At the AFQMC on the volume (with the RPA's size correction) level, NaAlTe2 in I4/mcm shows a B0 (AFQMC) of 22.6 GPa, an equilibrium volume V0 from auxiliary-field QMC of 28.70 Å3/atom and a volume correction ΔV/V from AFQMC of -2.5 %.

At the DFT (r2SCAN) level, the (101) surface of Ta2Cr2C3 in C2/m shows a workfunction of 3.76 eV.

According to DFT (r2SCAN), Ba₅V₅O₁₄ in P3̄m1, No. 164 has a modulus of rigidity of 43 GPa and a Young's modulus of 113 GPa.

At the DFT (r2SCAN) level, the (100) surface of spinel MgV2O4 in Fd-3m shows a surface formation energy of 1.48 J/m^2.

According to r2SCAN+rVV10, YAlTe₃ in Ama2, No. 40 has a volume per atom of 36.1 Å3/atom.

According to r2SCAN+rVV10, ordered Hf₀.₅Zr₁.₅Se₃ in C2/m, No. 12 has a volume per atom of 22.7 Å3/atom.

According to PBEsol+DMFT at 600 K with a fixed double counting, paramagnetic, V₃Ga₂N in P4₁32, No. 213 (double counting: fixed, bands: pbesol, kelvin: 600) has an Eg (DMFT, paramagnetic) of 0.0 eV, a DMFT mass enhancement of 1.32, a γ_DMFT per f.u. of 9.6 mJ/(mol K²), a max. long-lived local moment mz (DMFT, PM phase) of 0.23 Bohr magnetons and a largest DMFT instantaneous on-site magnetic moment (z component) of 1.83 Bohr magnetons.

According to r2SCAN+rVV10, hexagonal antiperovskite Ba₃SbN has a crystallographic density Dx of 5.59 g/cm3, a decomposition energy ΔEd (compound minus competing phases) of -138 meV/atom and an E_coh per atom of 3.99 eV per atom.